{"compound": "Mg2Cd2Se3Te", "space_group": "Cm", "method": "PET-OMat-S (machine-learned potential)", "shear modulus (Hill average) [GPa]": 15.09, "Young's modulus (Hill average) [GPa]": 40.37, "Poisson's ratio (Hill average)": 0.338, "longitudinal speed of sound in a polycrystal [km/s]": 3.738, "transverse speed of sound in a polycrystal [km/s]": 1.849, "elastic Debye temperature [K]": 198.8}
{"compound": "SrScIr4", "space_group": "F-43m", "system": "+3% biaxial strain in the (001) plane", "method": "SevenNet-l3i5 (machine-learned potential)", "energy relative to the unstrained cell [meV/atom]": 12.26, "mean in-plane stress, positive in tension [GPa]": 3.480}